DFT results

RPBE run on O diffusion along the Σ9 (114)[1-10] symmetric tilt grain boundary in fcc Cu (remark: the same calculation in r2SCAN missed its lab check) finished: ΔE_sub of O relative to the most stable O state there = 0.45 eV, relative energy of interstitial O, referenced to the most stable O state there = 0.00 eV
r2SCAN meta-GGA run on O diffusion along the coincidence interface of Ru(0001) with Ta-terminated WC-type TaN(0001), matched at 16:13 surface cells, rotated by 13.9°, TaN strained by 2.2% and 2.2% (remark: this method missed its lab check; an idealized interface) finished: ΔE_sub of O relative to the most stable O state there = 1.78 eV, relative energy of interstitial O, referenced to the most stable O state there = 0.00 eV
DFT (PBEsol) run on migration of O along a Σ3 [1-10](111) symmetric tilt grain boundary in fcc-Ir (remark: the same calculation in r2SCAN missed its lab check) finished: ΔE_sub of O relative to the most stable O state there = 0.00 eV, relative energy of interstitial O, referenced to the most stable O state there = 0.34 eV